DFT results

MoO2Cl2 on Ru(0001) with every fcc hollow filled by H, adsorbed as the whole molecule, 0.99 per square nanometre
functional: RPA@PBEsol//r2SCAN+rVV10
remark: not checked against measurements
binding energy to the surface (negative if bound): -0.37 eV

NMe3 adsorbed on Si(100)-(2×1), with one H on each dimer atom, adsorbed as the whole molecule, 0.85 per square nanometre
functional: RPBE-D3//r2SCAN+rVV10
remark: not checked against measurements
binding energy to the surface (negative if bound): -0.27 eV

SiMe(OMe)3 adsorbed on α-cristobalite SiO2(101) with 4.9 single silanols per nm², adsorbed as the whole molecule, 0.61 per square nanometre
functional: r2SCAN+rVV10
remark: this method missed its lab check
binding energy to the surface (negative if bound): -1.10 eV

O3 adsorbed on fluorinated monoclinic HfO2(001), with 7.6 bridging F per nm², coverage 0.95 per nm², intact
functional: HSE06-D3//r2SCAN+rVV10
remark: not checked against measurements; one of several forms of this termination; the surface is metastable, as it has a lower form
binding energy to the surface (negative if bound): -0.46 eV

O2 on O-precovered Rh(211) (16.9 O/nm²), lateral cell area: 1.07 nm²
functional: r2SCAN+rVV10//rev-vdW-DF2
remark: the same calculation in rev-vdW-DF2 missed its lab check on clean surfaces; the surface itself rearranges; the energy of spin polarization is rev-vdW-DF2's; the layer rearranges into a higher form than its reference, and a lower one may exist; the layer has a lower arrangement that the search missed; may include a further rebuilding of the surface; the layer is metastable; the slab's lower magnetic state isn't used
ΔE_ads (negative for stable adsorption): -2.27 eV

MeCHO adsorbed on β-Si3N4(0001) with 6.0 NH2 and 6.0 NH per nm², adsorbed as the whole molecule, 0.67 per square nanometre
functional: r2SCAN+rVV10
remark: not checked against measurements; at best metastable, as a reacted form is lower in r2SCAN+rVV10
binding energy to the surface (negative if bound): -0.43 eV

tBuNH2 adsorbed on bare Co(0001), adsorbed as the whole molecule, 1.19 per square nanometre
functional: rev-vdW-DF2
remark: the same calculation in r2SCAN+rVV10 missed its lab check
binding energy to the surface (negative if bound): -1.13 eV

adsorption of NH3 on fluorinated wurtzite ZnO(0001) carrying 5.6 bridging F per square nanometre, adsorbed as the whole molecule, 0.92 per square nanometre
functional: HSE06-D3//r2SCAN+rVV10
remark: not checked against measurements; the slab has an unscreened polarization field; a bond of the surface opens
binding energy to the surface (negative if bound): -1.34 eV

MoBr3 on O-precovered Mo(110) (8.0 O/nm²), lateral cell area: 1.12 nm²
functional: RPBE//rev-vdW-DF2
remark: the same calculation in rev-vdW-DF2 missed its lab check on clean surfaces; the layer rearranges into a higher form than its reference, and a lower one may exist
ΔE_ads (negative for stable adsorption): -2.34 eV

NEtMe2 adsorbed on hydroxylated α-Al2O3(0001), with 15.3 bridging OH per nm², coverage 0.73 per nm², intact
functional: RPBE-D3//r2SCAN+rVV10
remark: not checked against measurements
binding energy to the surface (negative if bound): -0.74 eV

iPrOH adsorbed on bare cubic TaN(100), distorted, coverage 0.65 per nm², intact
functional: vdW-DF2
remark: the same calculation in r2SCAN+rVV10 missed its lab check; the thin slab distorts; the surface is metastable, as it has a lower form
binding energy to the surface (negative if bound): -1.11 eV

SiI3CH2CHCH2 adsorbed on Si-terminated CoSi2(111)
functional: r2SCAN+rVV10//rev-vdW-DF2
remark: the same calculation in rev-vdW-DF2 missed its lab check
ΔE_ads (negative for stable adsorption): -1.24 eV
formation energy (gas-phase reference states: CH4, SiH4, HI, H2): -0.17 eV

Al(C2H5)3 adsorbate on γ-phase TiAl(110) with Al termination
functional: rev-vdW-DF2
remark: this method missed its lab check; some starts fell apart, so it may be short-lived
ΔE_ads (negative for stable adsorption): -1.15 eV
E_form (ref. Al(s), CH4(g), H2(g)): 3.26 eV

CO2 adsorbed on Si-terminated tetragonal MoSi2(112) precovered with 7.3 O per nm², 1.24 nm² cell
functional: optB88-vdW//rev-vdW-DF2
remark: the same calculation in rev-vdW-DF2 missed its lab check on clean surfaces; the surface itself rearranges; the layer rearranges into a lower form than its reference; the layer has a lower arrangement that the search missed; may include a further rebuilding of the surface
ΔE_ads (negative for stable adsorption): -1.89 eV
ΔE_ads relative to the clean surface (positive = weaker adsorption): -1.06 eV

SiMe3(OMe) adsorbed on Si0.5Ge0.5(100)-(2×1), with one H on each dimer atom, adsorbed as the whole molecule, 0.82 per square nanometre
functional: HSE06-D3//r2SCAN+rVV10
remark: not checked against measurements; one random arrangement of the alloy
binding energy to the surface (negative if bound): -0.49 eV

SiH3Cl on clean Ge(100)-p(2×2) with buckled dimers, adsorbed as the whole molecule, 0.78 per square nanometre
functional: RPBE-D3//r2SCAN+rVV10
remark: the same calculation in r2SCAN+rVV10 missed its lab check; at best metastable, as a reacted form is lower in r2SCAN+rVV10
binding energy to the surface (negative if bound): -0.31 eV

ZrCp(NMe2)3 adsorbed on bare monoclinic ZrO2(-111), coverage 0.75 per nm², intact
functional: rev-vdW-DF2//r2SCAN+rVV10
remark: not checked against measurements
binding energy to the surface (negative if bound): -2.14 eV

atomic Cl adsorbed on Si-terminated C54-TiSi2(111)
functional: optB88-vdW//rev-vdW-DF2
remark: the same calculation in rev-vdW-DF2 missed its lab check
ΔE_ads (negative for stable adsorption): -3.25 eV
reaction energy of formation from gaseous HCl and gaseous H2: -1.05 eV

CH2CNH adsorbed on Si-terminated IrSi(011) (axes b < a < c)
functional: optB88-vdW//rev-vdW-DF2
remark: the same calculation in rev-vdW-DF2 missed its lab check
ΔE_ads (negative for stable adsorption): -2.36 eV
energy of formation from CH4(g), NH3(g) and H2(g): 1.87 eV

SiCl4 adsorbed on bare 4H-SiC(11-20), adsorbed as the whole molecule, 0.93 per square nanometre
functional: r2SCAN+rVV10
remark: this method missed its lab check; at best metastable, as a reacted form is lower in r2SCAN+rVV10
binding energy to the surface (negative if bound): -0.65 eV

Cl adatom on clean Pt(111), coverage of 0.94 nm⁻²
functional: RPBE
remark: the same calculation in r2SCAN+rVV10 missed its lab check
binding energy to the surface (negative if bound): -2.30 eV
adsorption energy E_ads, with ½ E(Cl2) as the adsorbate reference: -1.01 eV

C6H6 adsorbed on the Si-terminated (112) surface of tetragonal WSi2
functional: rev-vdW-DF2
remark: this method missed its lab check
ΔE_ads (negative for stable adsorption): -0.99 eV
reaction energy of formation from gaseous CH4 and gaseous H2: 5.37 eV